Calculated properties

formula  symmetry  theory  result
ZrSiS  P4/nmm, No. 129  r2SCAN  Zr 4d projected DOS at the Fermi level (states/eV per Zr atom) 0.24; Si 3p projected DOS at the Fermi level (states/eV per Si atom) 0.050; S 3p projected DOS at the Fermi level (states/eV per S atom) 0.036
Sr3Fe2ScO9  P-3m1, No. 164  r2SCAN+U  Sr 4d projected DOS at the Fermi level (states/eV per Sr atom) 0.004; Fe 3d projected DOS at the Fermi level (states/eV per Fe atom) 0.20; Sc 3d projected DOS at the Fermi level (states/eV per Sc atom) 0.054; O 2p projected DOS at the Fermi level (states/eV per O atom) 0.21
Sc2Cu5Zn12  R-3m, No. 166  r2SCAN  Sc 3d projected DOS at the Fermi level (states/eV per Sc atom) 1.34; Cu 3d projected DOS at the Fermi level (states/eV per Cu atom) 0.093; Zn 3d projected DOS at the Fermi level (states/eV per Zn atom) 0.010
Ti4TaNb2  P-1, No. 2  r2SCAN  Ti 3d projected DOS at the Fermi level (states/eV per Ti atom) 1.42; Ta 5d projected DOS at the Fermi level (states/eV per Ta atom) 0.86; Nb 4d projected DOS at the Fermi level (states/eV per Nb atom) 0.97
FeCo4Al5  P4/mmm  r2SCAN  Fe 3d projected DOS at the Fermi level (states/eV per Fe atom) 0.49; Co 3d projected DOS at the Fermi level (states/eV per Co atom) 0.23; Al 3p projected DOS at the Fermi level (states/eV per Al atom) 0.085
BaCu4Se4  I4/m, No. 87  r2SCAN  Ba 5d projected DOS at the Fermi level (states/eV per Ba atom) 0.15; Cu 3d projected DOS at the Fermi level (states/eV per Cu atom) 0.61; Se 4p projected DOS at the Fermi level (states/eV per Se atom) 1.10
Cu2Ge  P4/nmm  r2SCAN  Cu 3d projected DOS at the Fermi level (states/eV per Cu atom) 0.13; Ge 4s projected DOS at the Fermi level (states/eV per Ge atom) 0.064; Ge 4p projected DOS at the Fermi level (states/eV per Ge atom) 0.54
YbMgSi  Pnma, No. 62  r2SCAN  Yb 5d projected DOS at the Fermi level (states/eV per Yb atom) 0.23; Yb 4f projected DOS at the Fermi level (states/eV per Yb atom) 1.76; Si 3p projected DOS at the Fermi level (states/eV per Si atom) 0.14
Y2FeGa8  P4/mmm, No. 123  r2SCAN  Y 4d projected DOS at the Fermi level (states/eV per Y atom) 0.35; Fe 3d projected DOS at the Fermi level (states/eV per Fe atom) 0.89; Ga 4s projected DOS at the Fermi level (states/eV per Ga atom) 0.060; Ga 4p projected DOS at the Fermi level (states/eV per Ga atom) 0.18
Ca2Pd4Ge3Si  P-4m2, No. 115  r2SCAN  Ca 3d projected DOS at the Fermi level (states/eV per Ca atom) 0.36; Pd 4d projected DOS at the Fermi level (states/eV per Pd atom) 0.28; Ge 4s projected DOS at the Fermi level (states/eV per Ge atom) 0.052; Ge 4p projected DOS at the Fermi level (states/eV per Ge atom) 0.52; Si 3p projected DOS at the Fermi level (states/eV per Si atom) 0.36
FeCo10B3  Fm-3m  r2SCAN  Fe 3d projected DOS at the Fermi level (states/eV per Fe atom) 0.36; Co 3d projected DOS at the Fermi level (states/eV per Co atom) 1.14; B 2p projected DOS at the Fermi level (states/eV per B atom) 0.19
MgPd2In6  C2/m, No. 12  r2SCAN  Pd 4d projected DOS at the Fermi level (states/eV per Pd atom) 0.17; In 5s projected DOS at the Fermi level (states/eV per In atom) 0.11; In 5p projected DOS at the Fermi level (states/eV per In atom) 0.36
Co2Pd  Fd-3m  r2SCAN  Co 3d projected DOS at the Fermi level (states/eV per Co atom) 0.69; Pd 4d projected DOS at the Fermi level (states/eV per Pd atom) 0.38
Ba2Pt6GaSi  R-3m, No. 166  r2SCAN  Ba 5d projected DOS at the Fermi level (states/eV per Ba atom) 0.34; Pt 5d projected DOS at the Fermi level (states/eV per Pt atom) 0.43; Ga 4s projected DOS at the Fermi level (states/eV per Ga atom) 0.021; Ga 4p projected DOS at the Fermi level (states/eV per Ga atom) 0.33; Si 3p projected DOS at the Fermi level (states/eV per Si atom) 0.71
SrNi4Sn2  I4/mcm, No. 140  r2SCAN  Sr 4d projected DOS at the Fermi level (states/eV per Sr atom) 0.37; Ni 3d projected DOS at the Fermi level (states/eV per Ni atom) 0.72; Sn 5s projected DOS at the Fermi level (states/eV per Sn atom) 0.052; Sn 5p projected DOS at the Fermi level (states/eV per Sn atom) 0.44
LuFeC2  Amm2, No. 38  r2SCAN  Lu 5d projected DOS at the Fermi level (states/eV per Lu atom) 0.24; Lu 4f projected DOS at the Fermi level (states/eV per Lu atom) 0.003; Fe 3d projected DOS at the Fermi level (states/eV per Fe atom) 1.11; C 2p projected DOS at the Fermi level (states/eV per C atom) 0.11
LaScPt2Sn2  P-3m1, No. 164  r2SCAN  La 5d projected DOS at the Fermi level (states/eV per La atom) 0.52; La 4f projected DOS at the Fermi level (states/eV per La atom) 0.061; Sc 3d projected DOS at the Fermi level (states/eV per Sc atom) 0.32; Pt 5d projected DOS at the Fermi level (states/eV per Pt atom) 0.17; Sn 5s projected DOS at the Fermi level (states/eV per Sn atom) 0.009; Sn 5p projected DOS at the Fermi level (states/eV per Sn atom) 0.26
Ca6Ag3Zn  P21/m  r2SCAN  Ca 3d projected DOS at the Fermi level (states/eV per Ca atom) 0.58; Ag 4d projected DOS at the Fermi level (states/eV per Ag atom) 0.023; Zn 3d projected DOS at the Fermi level (states/eV per Zn atom) 0.006
Ba3Ag4Sn8  C2/m, No. 12  r2SCAN  Ba 5d projected DOS at the Fermi level (states/eV per Ba atom) 0.24; Ag 4d projected DOS at the Fermi level (states/eV per Ag atom) 0.049; Sn 5s projected DOS at the Fermi level (states/eV per Sn atom) 0.049; Sn 5p projected DOS at the Fermi level (states/eV per Sn atom) 0.32
Cr3FeNi12  P4/mmm, No. 123  r2SCAN  Cr 3d projected DOS at the Fermi level (states/eV per Cr atom) 1.37; Fe 3d projected DOS at the Fermi level (states/eV per Fe atom) 0.16; Ni 3d projected DOS at the Fermi level (states/eV per Ni atom) 0.98
Ta5Ni4P4  I4/m  r2SCAN  Ta 5d projected DOS at the Fermi level (states/eV per Ta atom) 0.47; Ni 3d projected DOS at the Fermi level (states/eV per Ni atom) 0.39; P 3p projected DOS at the Fermi level (states/eV per P atom) 0.087
Sr4RhI3  P2/c, No. 13  r2SCAN+rVV10  Sr 4d projected DOS at the Fermi level (states/eV per Sr atom) 0.44; Rh 4d projected DOS at the Fermi level (states/eV per Rh atom) 0.057; I 5p projected DOS at the Fermi level (states/eV per I atom) 0.051
SmCu2Si2  I4/mmm, No. 139  r2SCAN  Sm 5d projected DOS at the Fermi level (states/eV per Sm atom) 0.39; Cu 3d projected DOS at the Fermi level (states/eV per Cu atom) 0.085; Si 3p projected DOS at the Fermi level (states/eV per Si atom) 0.23
K2LiNiBr6  R-3m, No. 166  r2SCAN+U+rVV10  Ni 3d projected DOS at the Fermi level (states/eV per Ni atom) 0.15; Br 4p projected DOS at the Fermi level (states/eV per Br atom) 0.43
BaAuInSn2  I4mm  r2SCAN  Ba 5d projected DOS at the Fermi level (states/eV per Ba atom) 0.26; Au 5d projected DOS at the Fermi level (states/eV per Au atom) 0.094; In 5s projected DOS at the Fermi level (states/eV per In atom) 0.035; In 5p projected DOS at the Fermi level (states/eV per In atom) 0.29; Sn 5s projected DOS at the Fermi level (states/eV per Sn atom) 0.070; Sn 5p projected DOS at the Fermi level (states/eV per Sn atom) 0.40
PrBi  P4/mmm  r2SCAN+rVV10  Pr 5d projected DOS at the Fermi level (states/eV per Pr atom) 0.37; Bi 6s projected DOS at the Fermi level (states/eV per Bi atom) 0.009; Bi 6p projected DOS at the Fermi level (states/eV per Bi atom) 0.13
TaVMn2  P4/mmm, No. 123  r2SCAN  Ta 5d projected DOS at the Fermi level (states/eV per Ta atom) 0.13; V 3d projected DOS at the Fermi level (states/eV per V atom) 0.19; Mn 3d projected DOS at the Fermi level (states/eV per Mn atom) 0.21
Ba3Pt2Au3  Cmcm  r2SCAN  Ba 5d projected DOS at the Fermi level (states/eV per Ba atom) 0.21; Pt 5d projected DOS at the Fermi level (states/eV per Pt atom) 0.14; Au 5d projected DOS at the Fermi level (states/eV per Au atom) 0.055
Ta2Mo  I4/mmm, No. 139  r2SCAN  Ta 5d projected DOS at the Fermi level (states/eV per Ta atom) 0.70; Mo 4d projected DOS at the Fermi level (states/eV per Mo atom) 0.96
CeCuGe  P63/mmc, No. 194  r2SCAN  Ce 5d projected DOS at the Fermi level (states/eV per Ce atom) 0.34; Ce 4f projected DOS at the Fermi level (states/eV per Ce atom) 0.35; Cu 3d projected DOS at the Fermi level (states/eV per Cu atom) 0.048; Ge 4s projected DOS at the Fermi level (states/eV per Ge atom) 0.003; Ge 4p projected DOS at the Fermi level (states/eV per Ge atom) 0.090
BaCa3Pt  Pm-3m, No. 221  r2SCAN  Ba 5d projected DOS at the Fermi level (states/eV per Ba atom) 1.12; Ca 3d projected DOS at the Fermi level (states/eV per Ca atom) 0.35; Pt 5d projected DOS at the Fermi level (states/eV per Pt atom) 0.049
Zr2Ni4AlSb  P-3m1, No. 164  r2SCAN  Zr 4d projected DOS at the Fermi level (states/eV per Zr atom) 0.73; Ni 3d projected DOS at the Fermi level (states/eV per Ni atom) 0.50; Al 3p projected DOS at the Fermi level (states/eV per Al atom) 0.23; Sb 5s projected DOS at the Fermi level (states/eV per Sb atom) 0.017; Sb 5p projected DOS at the Fermi level (states/eV per Sb atom) 0.35